Formula & Symmetry & Case & Method & Remark & Result \\
\hline
MnFe3Co(110) surface & Imm2 & 6.0 Å film & r²SCAN & - & magnetization M 2.67 μB per atom \\
MoSi2O6 & C2/c & - & SCAN+rVV10 & doubtful: it includes the strain energy of another functional's geometry & ΔHf -2.67 eV atom⁻¹ \\
TiSnTaSe6 & P3m1 & As substituting for Se (site 6 of 6), 1 in 24 & rVV10 & doubtful & ΔE_sub 0.98 eV \\
ilmenite-type ZnSnO3 & - & Ca_Zn, 1 in 8 & r2SCAN+SOC & doubtful: it includes the strain energy of another functional's geometry & ΔE_sub -3.46 eV \\